First-principles data

* InGaAl2N4 [Pmn21, #31], partner: Ag(001), face: (1 0 0): r2SCAN meta-GGA r2SCAN work of adhesion to Ag(001) 0.96 J m-2, wetting ratio with the silver (001) surface calculated using the r²SCAN meta-GGA 0.48
* CuBS2 [I-42d], partner: Ag(001): r2SCAN meta-GGA r2SCAN work of adhesion to Ag(001) 0.27 J m-2
* tetragonal double perovskite Ba2YTaO6, partner: Ag(001), face: (1 1 0): r2SCAN meta-GGA r2SCAN work of adhesion to Ag(001) 0.63 J m-2
* Sr2InSbO6 [P21/c], partner: Ag(001): r2SCAN meta-GGA r2SCAN work of adhesion to Ag(001) 0.89 J m-2, wetting ratio with the silver (001) surface calculated using the r²SCAN meta-GGA 0.44
* pyrite-type ZnS2, partner: Ag(001): r2SCAN meta-GGA r2SCAN work of adhesion to Ag(001) 0.41 J m-2
* Ba2TiSnO6 [Amm2], partner: Ag(001): r2SCAN meta-GGA r2SCAN work of adhesion to Ag(001) 0.70 J m-2, wetting ratio with the silver (001) surface calculated using the r²SCAN meta-GGA 0.35
* MgAl2Te2O10 [P42/mnm, #136], partner: Ag(001): r2SCAN meta-GGA r2SCAN work of adhesion to Ag(001) 1.03 J m-2, wetting ratio with the silver (001) surface calculated using the r²SCAN meta-GGA 0.52, interfacial energy with Ag(001) (r2SCAN) 1.64 J m-2
* ZnS [Pbam, #55], partner: Ag(001): r2SCAN meta-GGA r2SCAN work of adhesion to Ag(001) 0.51 J m-2
* InGeSbO6 [P321, #150], partner: Ag(001): r2SCAN meta-GGA r2SCAN work of adhesion to Ag(001) 0.80 J m-2, wetting ratio with the silver (001) surface calculated using the r²SCAN meta-GGA 0.40, interfacial energy with Ag(001) (r2SCAN) 1.78 J m-2